DFT results

Ti$_{12}$Al$_{2}$SnPb (space group P3m1)
functional: PET-OMAD-S (machine-learned potential)
maximum phonon frequency at Γ (simulation cell): 313.7 cm^-1
Ti$_{6}$AlSn–Ti$_{6}$AlPb mixing energy (P$\bar{3}$m1 endmembers as reference): 0.524 meV atom⁻¹